We ran PET-MAD-S 1.6 (machine-learned potential) on Cl6NaRbSn2 [R3] and found that its lowest Γ-point phonon frequency excluding acoustic modes (imaginary reported as negative) is 43.00 cm-1.

When Ti2CoAl3 [P4/mmm] is calculated with r2SCAN meta-GGA, the lowest Γ-point phonon frequency excluding acoustic modes (imaginary reported as negative) is 149.8 cm-1.

When MgO [P6_3/m] is calculated with GGA-PBEsol, the lowest Γ-point phonon frequency excluding acoustic modes (imaginary reported as negative) is 132.2 cm-1, the direction-averaged lattice contribution to the thermal conductivity at room temperature is 34.94 W/mK, the basal-plane (⊥ c) lattice thermal conductivity at room temperature is 22.87 W/mK, the lattice thermal conductivity in the c direction at room temperature is 59.07 W/mK and the average lattice thermal conductivity of the isotopically pure crystal at room temperature is 36.90 W/mK. In experiments on MgO (Fm-3m), the thermal conductivity is 42 W/(m K) (ceramic, 293 K, commercial material), the thermal conductivity is 37.7 W/(m K) (298 K) and the thermal conductivity is 36 W/(m K) (filler material).

We ran GGA-PBEsol on Al4MgNb [F-43m] and found that its lowest Γ-point phonon frequency excluding acoustic modes (imaginary reported as negative) is 99.23 cm-1.

We ran WC on Ba2H6Ru [Fm-3m] and found that its lowest Γ-point phonon frequency excluding acoustic modes (imaginary reported as negative) is 100.6 cm-1.

We ran PET-OMAD-S (machine-learned potential) on B4VZr2 [Immm] (ε_biax = +2.4% in the (001) plane) and found that its lowest Γ-point phonon frequency excluding acoustic modes (imaginary reported as negative) is 168.7 cm-1.

We ran HSE06 hybrid DFT on Zr2MoPd [P4/mmm] and found that its lowest Γ-point phonon frequency excluding acoustic modes (imaginary reported as negative) is 71.77 cm-1.

We ran GGA-PBEsol on TiV2CN2 [P-3m1] and found that its lowest Γ-point phonon frequency excluding acoustic modes (imaginary reported as negative) is 179.8 cm-1.